{"compound": "Sc2SiBr2", "space_group": "C2/m", "method": "r2SCAN+D3(BJ)", "lattice constant a [Å]": 6.619, "lattice constant b [Å]": 3.822, "lattice constant c [Å]": 9.841, "density [g/cm³]": 3.803, "mean distance to the nearest neighbour [Å]": 2.719, "mean distance from Si to its 6 nearest neighbours [Å]": 2.680}
{"compound": "LaPbO2Cl", "space_group": "P21/m", "method": "DFT-HSE06", "lattice constant a [Å]": 6.996, "lattice constant b [Å]": 4.101, "lattice constant c [Å]": 8.360, "density [g/cm³]": 6.002, "mean distance to the nearest neighbour [Å]": 2.466, "β of the conventional cell [°]": 107.4}
{"compound": "wurtzite-derived BeSiN2", "system": "point defect Sn(Be), substituted fraction x = 1/8", "method": "DFT-HSE06", "lattice constant a [Å]": 5.065, "lattice constant b [Å]": 5.820, "lattice constant c [Å]": 4.779, "mean distance from the doped site to its 4 nearest neighbours [Å]": 2.160, "change in volume per atom [%]": 6.307}
{"compound": "TaS2H", "space_group": "R3m", "system": "I substituting for S (site 1 of 2), 1 in 14", "method": "r2SCAN+D3(BJ)", "lattice constant a [Å]": 3.334, "lattice constant c [Å]": 19.52, "mean distance from the doped site to its 6 nearest neighbours [Å]": 2.852, "change in volume per atom [%]": 4.326}
{"compound": "ZnSiO3", "space_group": "Pnc2", "method": "DFT-PBEsol", "lattice constant a [Å]": 4.967, "lattice constant b [Å]": 7.218, "lattice constant c [Å]": 4.843}
{"compound": "ordered Si0.5Ge0.5", "space_group": "Cm", "system": "point defect P(Si) (next to 3 Ge and 1 Si), substituted fraction x = 1/18", "method": "DFT-r2SCAN", "lattice constant a [Å]": 12.98, "lattice constant b [Å]": 3.915, "lattice constant c [Å]": 5.550, "mean distance from the doped site to its 4 nearest neighbours [Å]": 2.391, "change in volume per atom [%]": -0.468}
{"compound": "YNi2In", "space_group": "P63/mmc", "method": "DFT-r2SCAN", "lattice constant a [Å]": 4.366, "lattice constant c [Å]": 8.537, "density [g/cm³]": 7.568, "mean distance to the nearest neighbour [Å]": 2.662, "shortest distance between two atoms [Å]": 2.611}
{"compound": "PbBiO2F", "space_group": "P21/m", "system": "point defect Sn(Pb), substituted fraction x = 1/6", "method": "DFT-PBEsol", "lattice constant a [Å]": 6.557, "lattice constant b [Å]": 3.824, "lattice constant c [Å]": 7.698, "mean distance from the doped site to its 4 nearest neighbours [Å]": 2.223, "change in volume per atom [%]": -0.395}